Calculated properties

crystal, space group, system, functional, remark, result, experiment
YTeBr, Pmmn, +1% biaxial strain in the (001) plane, HSE06+D3, -, lowest ω_opt(Γ) (< 0 if imaginary) 48.93 cm⁻¹, -
In₄SnO₈, "C2/m, No. 12", -, DFT-LDA, doubtful: it relaxed to a cell whose proportions differ from the given one's by over 8%, volume 13.4 Å^3/atom, -
LiInSSe, "I2₁2₁2₁, No. 24", -, r2SCAN meta-GGA, -, calculated energy gap 2.40 eV, -
FrAlTe₂, "P6₃/mmc, No. 194", -, r2SCAN meta-GGA, without LO-TO splitting, top zone-centre optical mode 300 cm⁻¹, -
Ca₂Y₂AgAuTe₆, "Amm2, No. 38", +1% equibiaxial strain in (001), r2SCAN meta-GGA, -, ΔE vs. the undeformed cell 1.349 meV/atom; mean in-plane stress σ∥ (positive = tensile) 0.717 GPa, -
MnCo₅P, "P4/mmm, No. 123", -, PET-OMat-S (machine-learned potential), -, bulk modulus 209 GPa, -
PbZn₃Se₃Te, "P3m1, No. 156", -, r2SCAN meta-GGA, -, E_form -0.63 eV per atom, -
Ti₃TaAl₂N₂, "P3m1, No. 156", -, HSE06 hybrid DFT, doubtful: it includes the strain energy of another functional's geometry, E_form -1.15 eV per atom, -
Mg3AsClI2, Pm, -, r2SCAN meta-GGA, -, ⟨ε∞⟩ 3.885; mean long-wavelength refractive index 1.971, -
Sc₂InAl₃N₆, "P3m1, No. 156", -, r2SCAN meta-GGA, -, ρ_calc 5.101 g/cm3; mean nearest-neighbour distance 2.129 Å; a 3.051 Å; c 14.93 Å; average In-site bond length (6 nearest neighbors) 2.268 Å, -
Mn₂WSi, "Ama2, No. 40", -, r2SCAN meta-GGA, -, calculated energy gap 0.00 eV, -
Ba2BiSbO5, P21, -, r²SCAN+D4, -, maximum zone-centre phonon frequency ω_max of the modelled cell 653.9 cm⁻¹, -
Ba2Zn4AlGaIn2, Amm2, -, r2SCAN meta-GGA, without LO-TO splitting, top zone-centre optical mode 215 cm⁻¹, -
Sc₂Sn, "P6₃/mmc, No. 194", -, PET-OMat-S (machine-learned potential), -, bulk modulus 69 GPa, -
AgSbS, "C2/m, No. 12", P = 6 GPa, PET-MAD-S 1.6+D3(BJ) (machine-learned potential), -, volume 20.9 Å^3/atom, -
anatase titanium dioxide, "I4₁/amd, No. 141", "+1.6% equibiaxial strain in (001), other strain components zero", MS2, -, calculated energy gap 2.42 eV, "unstrained TiO2 (anatase, I41/amd): band gap 3.2 eV (bulk)"